First-principles data

We ran DFT-r2SCAN on a Ga atom (bonded to 4 O; 2.71 Å from the defect) at an O vacancy (charge +2; the missing O was bonded to 1 In and 2 Ga; nearest metals In at 2.1 Å, Ga at 2.6 Å, Ga at 2.7 Å, Ga at 2.8 Å and Zn at 3.0 Å) in InGaZnO4 (amorphous) (remark: not checked against measurements; a learned potential made the glass; includes a lasting rearrangement of the glass; without the cell's charged background, about 0.2 eV higher per unit of positive charge; with the core hole its sign may differ) and found that its initial-state Ga 1s binding energy relative to the average for gallium in the defect-free film is 0.18 eV and its initial-state gallium 1s core-electron binding energy minus that of the same atom without the defect is -0.28 eV.